compound; symmetry; case; theory; result
LiAg5Br6 (lithium silver bromide); P3m1; -; r2SCAN+rVV10; ΔE(VB1–VB2) 0.00 eV
Sr6Bi2AsN; P21/c; -; r2SCAN+rVV10; electron effective mass 0.13 m_e
Ba2AmTaO6 (barium americium tantalum oxide); R-3; -; r2SCAN; electron effective mass 4.50 m_e
YCrIn5; P4/mmm; -; r2SCAN; "shortest Cr–In distance 2.81 Å; In–In nearest-neighbor distance 3.08 Å; shortest Y–In distance 3.25 Å"
intermetallic Ag2Ga4Al3; C2/m; -; r2SCAN; "real part of the dielectric function at 633 nm -24; imaginary part of the dielectric constant at a wavelength of 633 nm 31"
ordered Mg1.5Zn0.5Pd; P4/mmm; -; r2SCAN; "shortest Mg–Pd distance 2.72 Å; shortest Mg–Zn distance 2.82 Å"
intermetallic Sc3WRu4; R-3m; 99Ru Mössbauer spectroscopy; r2SCAN; average isomer shift relative to Ru metal -0.07 mm/s
LaAcTh2Sb4 (lanthanum actinium thorium antimonide); P2/m; -; r2SCAN+rVV10; Fermi-level density of states g(EF) in the presence of SOC 0.47 per eV per atom